First-principles data

We ran DFT (PBE) on ZrSiN2O (space group Cm) and found that its conduction-band effective mass is 1.27 mₑ.
We ran DFT (PBE) on GaI3O9 (space group P63) and found that its conduction-band effective mass is 0.86 mₑ.
When Sc2YInO6 (space group R3) (+1.5% biaxial strain in the (0001) plane) is calculated with r2SCAN meta-GGA, the conduction-band effective mass is 0.53 mₑ.
We ran DFT-LDA on PbHgSSe (space group R3m) and found that its conduction-band effective mass is 0.22 mₑ.
We ran r2SCAN meta-GGA on ordered Sr0.5Ca0.5SnO3 (space group Fm-3m) and found that its conduction-band effective mass is 0.23 mₑ.
We ran LDA (VWN) on an atomically thin sheet of platinum diselenide (PtSe2) (+1% uniaxial strain in its plane, at right angles to a shortest lattice vector, other dimensions held) (remark: doubtful) and found that its conduction-band effective mass is 0.28 mₑ.
When ordered Mg0.5Zn0.5O (space group P3m1) (+0.8% uniaxial strain along [0001]) is calculated with PBE+D3, the conduction-band effective mass is 0.26 mₑ.
When copper(I) tetrachloroaluminate (CuAlCl4) (space group P2/m) (+2.4% uniaxial strain along [100]) is calculated with r2SCAN meta-GGA, the conduction-band effective mass is 0.49 mₑ.
We ran DFT (PBE) on glaserite K1.5Na0.5SO4 (at 10 GPa) and found that its conduction-band effective mass is 0.53 mₑ.
We ran DFT (PBEsol) on Sr2CaMoO6 (space group Fm-3m) (at 8 GPa) and found that its conduction-band effective mass is 0.78 mₑ.
We ran DFT-LDA on MgGeO2 (space group Cm) and found that its conduction-band effective mass is 0.86 mₑ.
When ordered Hf0.25Zr0.75O2 (space group P-4m2) (-0.8% biaxial strain in the (001) plane) is calculated with PW91, the conduction-band effective mass is 0.89 mₑ.
We ran DFT (PBEsol) on ordered ZnSn0.5Ge0.5O3 (space group R3) and found that its conduction-band effective mass is 0.18 mₑ.
We ran rSCAN on NaAgIBr (space group R3m) and found that its conduction-band effective mass is 0.27 mₑ.
When CSiO4 (space group P21) is calculated with DFT (PBE), the conduction-band effective mass is 1.05 mₑ.
When ordered Mg0.5Cd0.5Al2O4 (space group F-43m) is calculated with DFT (PBE), the conduction-band effective mass is 0.34 mₑ.
We ran r2SCAN meta-GGA on ordered GaSe0.25S0.75 (space group P3m1) and found that its conduction-band effective mass is 0.54 mₑ.
We ran DFT (PBE) on K3TaNb2O9 (space group Cm) (+2% biaxial strain in the (100) plane, other dimensions held) and found that its conduction-band effective mass is 0.75 mₑ.
We ran AM05 on Fe2GeS2Se (space group Pc) (-2.4% uniaxial strain along [001]) and found that its conduction-band effective mass is 1.06 mₑ.
We ran r2SCAN meta-GGA on Pb3ZrTi2O9 (space group Pm) (remark: doubtful) and found that its conduction-band effective mass is 1.09 mₑ.
When ordered BiIn0.5Ga0.5O3 (space group P-6m2) (at 6 GPa) is calculated with DFT (PBEsol), the conduction-band effective mass is 0.37 mₑ.
We ran PBE+D3(BJ) on CdZrO2Br2 (space group P4mm) (at 4 GPa) and found that its conduction-band effective mass is 0.36 mₑ.
When LaYAl2O6 (space group P4/mmm) is calculated with DFT (PBE), the conduction-band effective mass is 0.51 mₑ.
We ran r2SCAN+D4 on rhombohedral BiAlO3 (space group R3c) and found that its conduction-band effective mass is 0.38 mₑ.